Calculated properties

Zr2GeTiO8 in I-4 / DFT-r2SCAN / lowest optical phonon frequency at Γ (imaginary shown as negative): 153.9 1/cm / average κ_L at room temperature: 6.095 W m-1 K-1 / lattice thermal conductivity κ_⊥ (normal to c) at room temperature: 6.947 W m-1 K-1 / isotropic average of the lattice thermal conductivity tensor at room temperature in the absence of isotopic disorder: 6.127 W m-1 K-1
RbPBr6 in #12 / DFT-r2SCAN / lowest optical phonon frequency at Γ (imaginary shown as negative): 22.80 1/cm
SnAu2Sb in #166 / DFT-PBEsol / lowest optical phonon frequency at Γ (imaginary shown as negative): 79.98 1/cm
KGeO6I in #149, uniaxial strain ε = +1.2% along [1-100] / DFT-r2SCAN / lowest optical phonon frequency at Γ (imaginary shown as negative): 107.2 1/cm / average ε_∞: 2.908 / polarization-averaged long-wavelength refractive index: 1.705
half-Heusler RhScTe, ε_biax = +1.5% in the (001) plane / PET-MAD-S 1.6+D3(BJ) (machine-learned potential) / lowest optical phonon frequency at Γ (imaginary shown as negative): 172.2 1/cm
BiGaO3 in Cm, at 12 GPa / r2SCAN+D3(BJ)-ATM (remark: doubtful: the cell may not be fully relaxed) / lowest optical phonon frequency at Γ (imaginary shown as negative): 29.12 1/cm / average ε_∞: 5.548
ZrMoGeS6 in P3m1 / r2SCAN+rVV10 / lowest optical phonon frequency at Γ (imaginary shown as negative): 28.85 1/cm
Sn3Pb3Se2Te4 in #12, ε_biax = -3% in the (010) plane / DFT-PBEsol (remark: doubtful: differences from other cells or methods may come from unequal k-meshes, smearings or other settings) / lowest optical phonon frequency at Γ (imaginary shown as negative): 15.07 1/cm